Computed values

Within DFT (r2SCAN), InGa3PSb3 in #38 (-1.5% biaxial strain parallel to (100)) is found to have a lattice constant a of 4.339 Å, a lattice constant b of 8.442 Å, a lattice constant c of 11.97 Å, a density of 5.455 g/cm³, a mean distance to the nearest neighbour of 2.516 Å and a shortest distance from Sb to its first shell of neighbours of 2.583 Å.